Calculated properties

compound & space group & system & method & calculated widest gap in the density of states around EF [eV] & calculated HOMO-LUMO energy gap ΔEHL [eV] \\
\hline
GeSi5 & P3m1 & neutral Ge(i) defect, 36-atom cell & PBE0 & 1.078 & 1.078 \\